{"formula": "V4Cr3Ir", "sg": "P4/mmm", "case": "substitutional Zr impurity at the vanadium site (Zr_V), substituted fraction x = 1/16", "xc": "r2SCAN+SOC", "mean density of states in a window of roughly ±0.4 eV centred on EF [states/eV per atom]": 0.601}
{"formula": "TiMo2VS8", "sg": "P3m1", "xc": "HSE06+D3(BJ)", "mean density of states in a window of roughly ±0.4 eV centred on EF [states/eV per atom]": 0.096, "degree of spin polarisation around EF [%]": -8.15, "maximum local spin moment [Bohr magnetons]": 1.042}
{"formula": "D019 WIr3", "sg": "P63/mmc", "case": "Cu substituting for Ir, 1 in 18", "xc": "r²SCAN", "mean density of states in a window of roughly ±0.4 eV centred on EF [states/eV per atom]": 0.549}
{"formula": "Ti4ZnAl11", "sg": "P4mm", "xc": "GGA-PBEsol", "mean density of states in a window of roughly ±0.4 eV centred on EF [states/eV per atom]": 0.366}
{"formula": "Y5Rh2Pd", "sg": "Fmmm", "xc": "MVS", "mean density of states in a window of roughly ±0.4 eV centred on EF [states/eV per atom]": 0.812}
{"formula": "ScTe", "sg": "P6_3/mmc", "case": "substitutional S impurity at the Te site (S_Te) (site 2 of 2), dopant: S, 25%", "xc": "OFR2", "remark": "doubtful: the average over energy may be far from the value at the Fermi level itself, and can even change the other way", "mean density of states in a window of roughly ±0.4 eV centred on EF [states/eV per atom]": 0.715}
{"formula": "YAuSi", "sg": "P6_3mc", "xc": "WC", "mean density of states in a window of roughly ±0.4 eV centred on EF [states/eV per atom]": 0.455}
{"formula": "La5Sn3O", "sg": "P6_3/mcm", "case": "substitutional P impurity at the O site (P_O), substituted fraction x = 1/4", "xc": "r2SCAN+D3(BJ)", "mean density of states in a window of roughly ±0.4 eV centred on EF [states/eV per atom]": 0.535}
{"formula": "Sc2Co3Ge", "sg": "P6_3/mmc", "xc": "WC", "mean density of states in a window of roughly ±0.4 eV centred on EF [states/eV per atom]": 1.082}
{"formula": "RhNiZn2", "sg": "P4/mmm", "xc": "HSE12s", "mean density of states in a window of roughly ±0.4 eV centred on EF [states/eV per atom]": 0.249}
{"formula": "HfZr3Sb2As2", "sg": "P3m1", "case": "substitutional Zn impurity at the As site (Zn_As) (next to 6 Zr), substituted fraction x = 1/8", "xc": "GGA-PBEsol", "mean density of states in a window of roughly ±0.4 eV centred on EF [states/eV per atom]": 0.421}
{"formula": "In2Al", "sg": "Fddd", "xc": "r²SCAN", "mean density of states in a window of roughly ±0.4 eV centred on EF [states/eV per atom]": 0.423}
{"formula": "Y2BiTe", "sg": "R-3m", "case": "neutral O interstitial, 28-atom cell", "xc": "HISS", "mean density of states in a window of roughly ±0.4 eV centred on EF [states/eV per atom]": 0.289}
{"formula": "Y8SiBi3Te4", "sg": "R-3m", "case": "neutral Y monovacancy (V_Y) (next to 3 Bi and 3 Te), 32-site supercell", "xc": "r²SCAN", "mean density of states in a window of roughly ±0.4 eV centred on EF [states/eV per atom]": 0.263}
{"formula": "Co2AlSi2", "sg": "P-3m1", "xc": "optB88-vdW", "mean density of states in a window of roughly ±0.4 eV centred on EF [states/eV per atom]": 0.333}
{"formula": "SrPdP", "sg": "I4_1md", "case": "substitutional Cl impurity at the P site (Cl_P), substituted fraction x = 1/10", "xc": "HISS", "mean density of states in a window of roughly ±0.4 eV centred on EF [states/eV per atom]": 0.282}
{"formula": "Y2Mg3Si2", "sg": "P-1", "xc": "GGA-PBEsol", "mean density of states in a window of roughly ±0.4 eV centred on EF [states/eV per atom]": 0.481}
{"formula": "Sr4Nb3O10", "sg": "I4/mmm", "case": "Ba substituting for Sr (9-fold site), 1 in 8", "xc": "r²SCAN", "mean density of states in a window of roughly ±0.4 eV centred on EF [states/eV per atom]": 0.257}
{"formula": "AlB2-type NbB2", "sg": "P6/mmm", "case": "Cu substituting for Nb, 1 in 8", "xc": "LDA", "mean density of states in a window of roughly ±0.4 eV centred on EF [states/eV per atom]": 0.295}
{"formula": "Sc4ZrNi2Bi", "sg": "Fmmm", "xc": "mBEEF", "mean density of states in a window of roughly ±0.4 eV centred on EF [states/eV per atom]": 0.993}
{"formula": "VCuGa2", "sg": "P4/mmm", "case": "substitutional Pd impurity at the Cu site (Pd_Cu), substituted fraction x = 1/8", "xc": "r²SCAN", "mean density of states in a window of roughly ±0.4 eV centred on EF [states/eV per atom]": 0.373}
{"formula": "Ti2In5", "sg": "P4/mbm", "xc": "HSE", "mean density of states in a window of roughly ±0.4 eV centred on EF [states/eV per atom]": 0.473}
{"formula": "SrCa3Zn2", "sg": "P4mm", "case": "substitutional Al impurity at the Zn site (Al_Zn) (next to 4 Ca and 4 Sr), substituted fraction x = 1/8", "xc": "OFR2", "mean density of states in a window of roughly ±0.4 eV centred on EF [states/eV per atom]": 0.814}
{"formula": "Ta2AlC MAX phase", "sg": "P6_3/mmc", "case": "substitutional As impurity at the Al site (As_Al), substituted fraction x = 1/8", "xc": "HSE", "mean density of states in a window of roughly ±0.4 eV centred on EF [states/eV per atom]": 0.309}